Calculated properties

AsGa₂In₂P₃(112̄0) (space group P3m1), 4.0-Å-thick slab / HSE06 hybrid DFT / nearest-neighbor distance averaged over all atoms 2.381 Å / extent of the slab's atomic coordinates along the surface normal 2.850 Å / min. internuclear distance 2.290 Å
CuHfSi₂, thin film exposing the (100) face, thickness of about 7 Å, with substitution of the outermost Cu by Au / DFT (PBEsol) / nearest-neighbor distance averaged over all atoms 2.534 Å / thickness t measured between outermost atomic centres 5.949 Å / nearest-neighbour distance from a substitution site to the rest of the slab 2.529 Å
MgZr2In (space group I4/mmm), (100) surface, 6.5 Å film / r2SCAN meta-GGA / nearest-neighbor distance averaged over all atoms 3.050 Å / extent of the slab's atomic coordinates along the surface normal 4.530 Å / min. internuclear distance 2.987 Å
As₄CdIn₄Se(112̄0) (space group R3m), 8.6-Å-thick slab / HSE06 hybrid DFT / nearest-neighbor distance averaged over all atoms 2.608 Å / extent of the slab's atomic coordinates along the surface normal 7.082 Å / min. internuclear distance 2.567 Å
ordered In₀.₂₅Al₀.₇₅Sb(010) (space group Cm), 6.6-Å-thick slab / HSE06 hybrid DFT / nearest-neighbor distance averaged over all atoms 2.680 Å / extent of the slab's atomic coordinates along the surface normal 5.114 Å / min. internuclear distance 2.644 Å
tetragonal silver tantalate(101), 6.4-Å-thick slab / HSE06 hybrid DFT / nearest-neighbor distance averaged over all atoms 1.937 Å / extent of the slab's atomic coordinates along the surface normal 6.306 Å / min. internuclear distance 1.823 Å
CoO₆ReSr₂(010) (space group P2₁/c), 8.3-Å-thick slab / r2SCAN meta-GGA (remark: not the ground state; doubtful) / nearest-neighbor distance averaged over all atoms 1.970 Å / extent of the slab's atomic coordinates along the surface normal 8.086 Å / min. internuclear distance 1.740 Å
GeLi₂PbSe₄(100) (space group I4̄2m), 6.8-Å-thick slab / HSE06 hybrid DFT / nearest-neighbor distance averaged over all atoms 2.490 Å / extent of the slab's atomic coordinates along the surface normal 6.436 Å / min. internuclear distance 2.330 Å
N₅Sc₄Ti(110) (space group I4/mmm), 4.4-Å-thick slab / r2SCAN meta-GGA / nearest-neighbor distance averaged over all atoms 2.100 Å / extent of the slab's atomic coordinates along the surface normal 2.179 Å / min. internuclear distance 1.959 Å
La2AgGa2 (space group P4/mbm), (100) surface, 7.1 Å film / r2SCAN meta-GGA / nearest-neighbor distance averaged over all atoms 2.877 Å / extent of the slab's atomic coordinates along the surface normal 5.856 Å / min. internuclear distance 2.725 Å
Pt₅TiV₄(110) (space group P4/mmm), 5.7-Å-thick slab / r2SCAN meta-GGA / nearest-neighbor distance averaged over all atoms 2.674 Å / extent of the slab's atomic coordinates along the surface normal 4.454 Å / min. internuclear distance 2.615 Å
BiCsF₆Hg(112̄0) (space group P312), 9.4-Å-thick slab / r2SCAN meta-GGA / nearest-neighbor distance averaged over all atoms 2.224 Å / extent of the slab's atomic coordinates along the surface normal 8.272 Å / min. internuclear distance 2.003 Å
AuCoCu₄Sn₆(100) (space group C2/m), 6.2-Å-thick slab / r2SCAN meta-GGA / nearest-neighbor distance averaged over all atoms 2.592 Å / extent of the slab's atomic coordinates along the surface normal 5.079 Å / min. internuclear distance 2.539 Å
AgBaGaMg₂(100) (space group I4mm), 4.7-Å-thick slab / DFT (PBEsol) / nearest-neighbor distance averaged over all atoms 2.744 Å / extent of the slab's atomic coordinates along the surface normal 2.810 Å / min. internuclear distance 2.512 Å
FeGa₂Ni₅(100) (space group I4/mmm), 9.2-Å-thick slab / DFT (PBEsol) / nearest-neighbor distance averaged over all atoms 2.397 Å / extent of the slab's atomic coordinates along the surface normal 8.007 Å / min. internuclear distance 2.336 Å
BaCu2Sb2 (space group P4/nmm), (100) surface, 4.6 Å film / r2SCAN meta-GGA / nearest-neighbor distance averaged over all atoms 2.701 Å / extent of the slab's atomic coordinates along the surface normal 2.839 Å / min. internuclear distance 2.541 Å